- H transfer from adsorbed cyclo[C(CHCH$_2$)CHCHCHCH] to the Si-terminated IrSi(011) surface (indexed with b < a < c) to form adsorbed cyclo[C(CHCH$_2$)CCHCHCH]: harmonic transition-state theory on r2SCAN+rVV10//rev-vdW-DF2 (remark: the same calculation in rev-vdW-DF2 missed its lab check on barriers) log10 of the forward rate constant in s⁻¹ (200 °C) 0.8, log10 of the forward rate constant in s⁻¹ (300 °C) 3.0, log10 of the forward rate constant in s⁻¹ (400 °C) 4.6, log10 of the backward rate constant in s⁻¹ (300 °C, per site at unit coverages) 0.9
- the gas-phase reaction Ir(EtCp)(chd) + H2 → IrH(chd) + EtCpH, chd: 1,3-cyclohexadiene: transition-state theory on ωB97M-V//PBE0-D3(BJ) (remark: not checked against measurements; the saddle lies below the separated products; oxidative addition wasn't searched) log10 of the rate per molecule in s⁻¹ under 100 Pa of the co-reactant (200 °C) -17.2, log10 of the rate per molecule in s⁻¹ under 100 Pa of the co-reactant (300 °C) -12.3, log10 of the rate per molecule in s⁻¹ under 100 Pa of the co-reactant (400 °C) -8.9
- rutile TiO2 with 1 Nd for Ti and 1 F for O in 8 formula units, lowest arrangement found, stress-free, space group P1, the ideal rutile cell's axes a ≤ b: PBEsol on r2SCAN+rVV10 geometries (remark: not checked against measurements; the rutile cell is partly reconstructed) mean Born effective charge of O along a -2.63 e, mean Born effective charge of O along b -2.62 e, mean Born effective charge of O along c -3.12 e, mean Born effective charge of F along a -1.37 e, mean Born effective charge of F along b -1.27 e, mean Born effective charge of F along c -2.18 e
- diffusion of the Al vacancy along the metastable form of the coincidence interface of Al-terminated θ-CuAl2(001) with Ta-terminated WC-type TaN(0001), 3:15 surface unit cells, twist angle 15°, in-plane strain in TaN of 0.1% and -3.7%: DFT (PBEsol) (remark: the same calculation in r2SCAN missed its lab check; an idealized interface; may depend on the cell's width; the clean interface may be only metastable) migration barrier (along [010]) 0.99 eV, migration barrier (along [-100]) 0.99 eV, migration barrier in the easiest direction minus the bulk's 0.47 eV, migration barrier in the easiest direction minus the bulk's, plus the segregation energy -0.71 eV
- gaseous IrF5: ωB97X-D3(BJ) (remark: a ground state's spin is unsure) dipole moment 1.39 D
- the reaction Ta((CH3)3CN)(NH)* → Ta((CH3)3CNH)N* on N-terminated ε-TaN(10-11): optB88-vdW//rev-vdW-DF2 (remark: the same calculation in rev-vdW-DF2 missed its lab check) activation barrier from the adsorbed reactant 2.07 eV
- ionizing collision of an electron with a free BOF$_2$ molecule producing BOF + F⁺ + 2e: CCSD(T)//ωB97X-D3(BJ) (remark: not checked against measurements) thermochemical threshold energy at 0 K 20.42 eV
- amorphous Si3N4 with 4.3 NH2 and 4.3 NH per nm², reaction [C2HN3]H* + RuO4 → [C2HN3]ORuO2(OH)* at a full inhibitor layer of 1,2,4-triazole (bound by triazole + NH2* → C2H2N3* + NH3; 3.4 per nm²), 1.16 nm² cell: r2SCAN+rVV10 (remark: one patch of a glass that a learned potential made; the slab has a lower form) reacting H-O distance at the transition state 1.50 Å, reacting C-O distance at the transition state 1.77 Å, reacting C-H distance at the transition state 1.17 Å
- AuAl$_2$ [Fm-3m], Al$_{\mathrm{Au}}$: r2SCAN + defect scattering theory (remark: not checked against measurements; spin-orbit coupling would change it) residual resistivity in the dilute limit 2.38 μΩ cm per at.%
- CuCl$_2$ bulk [C2/m], etch reaction CuCl2(s) + Hacac(g) → CuCl(acac)(g) + HCl(g): RPBE//r2SCAN+rVV10 (remark: only r2SCAN+rVV10 has a lab check's verdict) overall reaction energy per atom removed 0.40 eV
- amorphous Al$_2$O$_3$ surface with an OH density of 7.2 nm⁻², reaction O-H* + HfCp2Me2 → O-Hf(C5H5)2Me* + CH4 (HfCp2Me2 = bis(cyclopentadienyl)dimethylhafnium), 10 Pa gas pressure, 1.11 nm² cell: transition-state theory on r2SCAN+rVV10 (remark: this method missed its lab check on sticking probabilities; one patch of a glass that a learned potential made; the slab has a lower form) log10 of the reverse rate constant in s⁻¹ (250 °C) -8.1, log10 of the reaction probability per collision (250 °C) -0.3
- Al$_2$O$_3$ on SiO$_2$/Si(001), mean line of the regular Si atoms inside the Si in a stack: PBEsol on HSE06 geometries (remark: one small model of the interface; the frozen core made Si's shifts 12% too large in test molecules) standard deviation over atoms of the initial-state Si 2p shift 0.08 eV
- silicon (100) surface in the 2×1 reconstruction with one hydrogen atom at each end of every dimer, etch step (*O)(*Si)(*SiH)SiF + HF(g) + H2O(g) → (*O)(*SiH)SiF2 + *SiH + H2O(g) (HF breaking the Si-Si back bond, with H2O as the proton's relay; O inserted in one of its back bonds), supercell cross-section 1.18 nm²: r2SCAN+rVV10 (remark: the saddle covers only a later part of the step) change in the cell's outward dipole (at the transition state, from the surface before the step) 0.23 e Å, Hirshfeld charge of the reacting F atom (at the transition state) -0.14 e, Hirshfeld charge of the reacting O atom (at the transition state) -0.07 e
- vacancy-compensated Ge-doped rocksalt AlN (Ge on 18.8% and vacancies on 6.25% of all cation sites), σ = 0, single SQS configuration, Al$_{36}$Ge$_9$N$_{48}$: r2SCAN+rVV10 (remark: this method missed its lab check) energy relative to the wurtzite phase 358.7 meV per formula unit
- wz-GaN with a cation-site In concentration of 33.3%, (0001) film, ε$_{xx}$ = ε$_{yy}$ = +3%, single SQS cell (Ga$_{32}$In$_{16}$N$_{48}$), lowest unconstrained switching pathway found, 48 f.u. switched: DFT (PBEsol) (remark: not checked against measurements) switching barrier 89.8 meV per formula unit
- NiSi [Pnma], nickel-on-silicon-site plus silicon monovacancy pair: r2SCAN meta-GGA (remark: not checked against measurements; its lowest form is Ni vacancy plus 2 × Ni on Si's site; uses lower magnetic states in which it wasn't relaxed) binding energy (positive if they attract) (Ni vacancy and 2 × Ni on Si's site) 1.56 eV
- bare Pt(111) surface, tetrakis(dimethylamido)hafnium adsorbed on a full inhibitor layer of aniline (bound by aniline → aniline*; 1.8 per nm²), simulation cell cross-section 1.67 nm²: rev-vdW-DF2//r2SCAN+rVV10 (remark: not checked against measurements) molecular adsorption energy (negative if bound) -1.00 eV
- scission of surface-bound CHCC(C)CHCHC into surface-bound CHCCCHCHC and a carbon adatom on Ir(211): rev-vdW-DF2 (remark: this method missed its lab check; a much lower path may exist) activation barrier from the adsorbed reactant 1.60 eV
- the reaction MoI4* + Si* → MoI3* + SiI* on Si-terminated Mo5Si3(110): r2SCAN+rVV10//rev-vdW-DF2 (remark: the same calculation in rev-vdW-DF2 missed its lab check) activation barrier from the separately adsorbed reactants 0.64 eV
- SiO2 on Si(001) (model 3), Si atom (bonded to 1 O at 1.64 Å and 3 Si at 2.33 to 2.35 Å; 2.9 Å from the defect's centre; 2.4 Å into the Si from the interface) at a regular Si-Si bond with added F (charge 0; spin moment 1 μB; 0.5 Å into the Si from the interface) in a stack: PBEsol ΔSCF on HSE06 geometries (remark: atoms' shifts narrowly missed their lab check; one small model of the interface; the passivant doesn't stay bonded at the defect; the named bond stays whole, and another breaks; the frozen core made Si's shifts 12% too large in test molecules) initial-state part of the Si 2p shift (relative to the same atom without the defect) 0.05 eV, final-state (screening) part of the Si 2p shift (relative to the same atom without the defect) -0.01 eV
- the gas-phase reaction GeMe3(NHEt) → GeHMe3 + HN=CHMe: transition-state theory on ωB97M(2)//PBE0-D3(BJ) (remark: not checked against measurements) log10 of the high-pressure rate constant in s⁻¹ (200 °C) -21.6, log10 of the high-pressure rate constant in s⁻¹ (300 °C) -15.6, log10 of the high-pressure rate constant in s⁻¹ (400 °C) -11.3
- dried amorphous SiO2, with strained, exposed Si and 1.4 free OH per nm², C atom (bonded to 3 H and C; 1.8 Å above the adsorbate-free surface's top heavy atom) of intact adsorbed Hf(MeCp)2Me(OMe), coverage 0.69 per nm²: HSE06 ΔSCF on r2SCAN+rVV10 geometries (remark: its lab check passed, but had no case like this; one small patch, and a learned potential made the glass; the surface is metastable, as it has a lower form) core-level C 1s binding energy (from the vacuum level of the adsorbate-free surface, calibrated to one measured line) 290.49 eV
- amorphous SiO$_2$ (OH/Si = 1/6, modeled as Si$_{36}$O$_{75}$H$_6$), reaction Si-OH + H2O → Si-OH + H2O of one molecule with one Si-OH bond, at one 1.62 Å bond selected for low product energy, attacked Si coordinated by 4 O, leaving O by 1 H and 1 Si, Si–O–H angle 116°: PBE0-D3(BJ) on r2SCAN+rVV10 geometries (remark: the same calculation in r2SCAN+rVV10 missed its lab check on reaction energies; the glass is a bond-switching model; an exchange, so it measures only a rearrangement of the glass) reaction energy (from the free gas and the empty glass, with the by-product removed to the gas, negative if favourable) -0.06 eV
- amorphous HfO$_2$ surface with an OH density of 6.7 nm⁻², reaction OH* + Hhfac → hfac* + H2O (Hhfac = hexafluoroacetylacetone (enol)), simulation cell cross-section 1.19 nm²: rev-vdW-DF2//r2SCAN+rVV10 (remark: not checked against measurements; one patch of a glass that a learned potential made) reaction energy (from the separated reactants to the separated products, with the surface annealed) -0.73 eV